DFT results

InFeCo<sub>2</sub> (space group P4/mmm, tetragonal), constrained to the Co<sub>2</sub>FeAl lattice by DFT (PBE) (remark: doubtful) → electronic DOS in a window of about ±0.2 eV centered on the Fermi energy 0.351 states/eV per atom, electron spin polarization in an energy window around E<sub>F</sub> 10.00 %